DFT results

With PBEsol, we obtain for InGaBAlP4 [No. 6] (-3.6% uniaxial strain along [001], other dimensions held) (remark: without LO-TO splitting) a top zone-centre optical mode of 671 1/cm.
With HSE12, we obtain for Cu2InMnSe4 [No. 121] a density of states within about 0.2 eV of the Fermi energy of 0.297 states/eV per atom, a near-E_F spin polarization of 99.69 % and a maximum spin magnetic moment on a single atom of 4.488 μ_B.